First-principles data

At the DFT-r2SCAN level, Y2O(CN2)2 (C2/c) shows a mean phonon frequency (Y) of 172 cm-1, a mean phonon frequency (C) of 878 cm-1, a mean phonon frequency (O) of 408 cm-1 and a mean phonon frequency (N) of 585 cm-1.